Calculated properties

With r²SCAN+D3(BJ)-ATM, we obtain for W substituting for Ta in HfTaSe in P4/nmm (1 in 8) a density of electronic states g(E) within roughly 0.4 eV on either side of the Fermi level of 0.483 states/eV per atom.

With LDA, we obtain for Hf2Ta3NbC6 in P-1 a density of electronic states g(E) within roughly 0.4 eV on either side of the Fermi level of 0.292 states/eV per atom.

Calculations on Nb substituting for Zr in ZrIr2 in I41/amd (1 in 8) with r²SCAN yield a density of electronic states g(E) within roughly 0.4 eV on either side of the Fermi level of 0.529 states/eV per atom.

Calculations on Ni8In2P in P4/mmm with AM05 yield a density of electronic states g(E) within roughly 0.4 eV on either side of the Fermi level of 0.857 states/eV per atom.